Calculated properties

Experimentally, ZrW2O8 (P213) has a thermal conductivity of 0.8 W/(m K) (298 K). When ZrW2O8 (C2/m) (at 300 K) is calculated with r2SCAN+rVV10, the lattice thermal conductivity κL in the a direction is 3.9 W/mK, the lattice thermal conductivity κl in the b direction is 3.9 W/mK and the LTC along the c-axis is 2.0 W/mK.
We ran r2SCAN+rVV10 on Al₂BaS₄ (I422) (calculated at 300 K) and found that its lattice thermal conductivity κL in the a direction is 2.5 W/mK, its lattice thermal conductivity κl in the b direction is 2.5 W/mK and its LTC along the c-axis is 9.9 W/mK.